Calculated properties

Task: estimate the r²SCAN result for ZrRu3C [Pm-3m, cubic].
Answer: resistivity ρ at 300 K 11.5 μΩ·cm

Task: estimate the r²SCAN result for NbTiMo2 [Imm2, orthorhombic] (on the lattice of NbWMo2).
Answer: resistivity ρ at 300 K 15.1 μΩ·cm